Computed values

SrCaPdAu in Amm2, No. 38 by r2SCAN => stiffness coefficient c11 74.2 GPa, stiffness coefficient c12 39.2 GPa, stiffness coefficient c13 42.0 GPa, stiffness coefficient c22 64.7 GPa, stiffness coefficient c23 29.2 GPa, stiffness coefficient c33 76.7 GPa